Calculated properties

compound  symmetry  functional  Seebeck coefficient α at 600 K without doping [μV/K]
molybdenum sulfide selenide  P-3m1  HSE06 with spin–orbit coupling  -225